Simulation summary

olivine-type LiHoSiO4 by r²SCAN+rVV10 -> density 5.37 g/cm³, E_compound − E_competing phases 19 meV/atom
Zr2NCl2 (space group R-3m) by r²SCAN+rVV10 -> density 4.97 g/cm³, E_compound − E_competing phases -3 meV/atom, atomisation energy per atom 5.91 eV atom⁻¹, DOS(EF) 0.22 per eV per atom
CrSbO4 (space group I4_1md) by PBE+U -> density 5.86 g/cm³
NiCl2 (space group R-3m) by DFT-PBE -> density 3.05 g/cm³, E_compound − E_competing phases -207 meV/atom, atomisation energy per atom 3.21 eV atom⁻¹ [experimental value: density = 3.51 g/cm³ (hexagonal), cohesive energy = 3.33 eV per atom]
LiSiON (space group Pca21) by DFT-PBE -> density 2.69 g/cm³, E_compound − E_competing phases -18 meV/atom, atomisation energy per atom 5.49 eV atom⁻¹
Ba3In2O5F2 (space group I4/mmm) by DFT-r2SCAN -> density 6.29 g/cm³, E_compound − E_competing phases 9 meV/atom, atomisation energy per atom 5.03 eV atom⁻¹
Mo3As (space group Pm-3n) by DFT-r2SCAN -> density 10.03 g/cm³, E_compound − E_competing phases 162 meV/atom, atomisation energy per atom 4.96 eV atom⁻¹, DOS(EF) 0.57 per eV per atom
PtSiSb (space group P213) by DFT-PBE -> density 9.53 g/cm³, E_compound − E_competing phases 108 meV/atom, atomisation energy per atom 4.64 eV atom⁻¹, DOS(EF) 0.52 per eV per atom
Dy3Cu3Sb4 (space group I-43d) by DFT-PBE -> density 8.78 g/cm³, E_compound − E_competing phases -27 meV/atom
Ca2Hf3Ta2O13 (space group P1) by DFT-r2SCAN -> density 8.31 g/cm³, E_compound − E_competing phases 93 meV/atom, atomisation energy per atom 7.25 eV atom⁻¹
Cs2Cd3Se4 (space group Ibam) by r²SCAN+rVV10 -> density 5.31 g/cm³, E_compound − E_competing phases -49 meV/atom, atomisation energy per atom 2.87 eV atom⁻¹
LiAgIn2Se4 (space group I-4) by r²SCAN+rVV10 -> density 5.13 g/cm³, E_compound − E_competing phases 0 meV/atom, atomisation energy per atom 3.37 eV atom⁻¹
Li2NbH7 (space group P1) by DFT-r2SCAN -> density 2.26 g/cm³, E_compound − E_competing phases -30 meV/atom, atomisation energy per atom 2.89 eV atom⁻¹
LiNi2H3 (space group C2/m) by DFT-r2SCAN -> density 5.43 g/cm³, E_compound − E_competing phases 64 meV/atom, atomisation energy per atom 3.16 eV atom⁻¹, DOS(EF) 0.22 per eV per atom
RbNa(NO3)2 (space group C2) by DFT-r2SCAN -> density 2.54 g/cm³, E_compound − E_competing phases 18 meV/atom
PbSbO2I (space group C2/m), no spin by vdW-DF-cx -> density 7.55 g/cm³